Computed values

Calculations on Br incorporated on the O sublattice in alpha-quartz GeO₂ in P3₁21, #152 with DFT-HSE06 yield a d_NN(Br–O) at q = +3 of 1.89 Å, a displacement of Br from the lattice site in charge state +3 of 1.42 Å, a d_NN(Br–Ge) at q = +1 of 2.23 Å, a displacement of Br from the lattice site in charge state +1 of 0.48 Å, a d_NN(Br–Ge) at q = -1 of 2.21 Å and a displacement of Br from the lattice site in charge state -1 of 0.54 Å.